According to HSE06, cadmium at the aluminum position in tetragonal Ti2Al (space group I4/mmm) (site fraction 1/9) has a DOS near EF (about ±0.4 eV) of 0.469 states/eV per atom.
At the LDA level, Bi substituting for V in a sheet of TiV2Se6 (1 in 6) shows a DOS near EF (about ±0.4 eV) of 0.577 states/eV per atom, a spin polarization around the Fermi energy of -1.98 %, a M_tot per cell of 0.788 μB and a largest local magnetic moment (spin contribution) of 0.505 μB.
At the vdW-DF3-opt2 level, Cu2NiAl3 (space group P4/mmm) shows a DOS near EF (about ±0.4 eV) of 0.228 states/eV per atom.
According to LDA, antimony at the molybdenum position (3-fold site) in trigonal MoVS3Te (space group P3m1) (site fraction 1/6) has a DOS near EF (about ±0.4 eV) of 0.508 states/eV per atom, a spin polarization around the Fermi energy of -15.17 %, a M_tot per cell of 3.852 μB and a largest local magnetic moment (spin contribution) of 0.676 μB.
At the PBEsol level, antimony at the selenium position (next to 3 Cu and 1 Si) in orthorhombic Cu2SiSe3 (space group Imm2) (site fraction 1/15) shows a DOS near EF (about ±0.4 eV) of 0.218 states/eV per atom.
According to HSE06, lutetium at the lanthanum position in triclinic LaAu3As2 (space group P-1) (site fraction 1/4) has a DOS near EF (about ±0.4 eV) of 0.123 states/eV per atom.
At the r2SCAN+SOC level, tetragonal Ti4CoSn (space group P4/mcc) shows a DOS near EF (about ±0.4 eV) of 1.194 states/eV per atom.
At the r2SCAN+rVV10 level, Ni substituting for Cu (site 2 of 3) in AgCu (space group R-3m) (6.67% Ni) shows a DOS near EF (about ±0.4 eV) of 0.304 states/eV per atom.
According to r2SCAN-L, ZrIrSn (space group P-62c) has a DOS near EF (about ±0.4 eV) of 0.363 states/eV per atom.
At the r2SCAN+D3(BJ)-ATM+SOC level, tetragonal Pt2CuZn (space group P4/mmm) shows a DOS near EF (about ±0.4 eV) of 0.510 states/eV per atom.
According to r2SCAN+SOC, tetragonal Mg3Sc2Au2Zn (space group P-4m2) has a DOS near EF (about ±0.4 eV) of 0.451 states/eV per atom.
At the HSE06 level, rhombohedral K3Na3Nb8P5O35 (space group R32) shows a DOS near EF (about ±0.4 eV) of 0.117 states/eV per atom.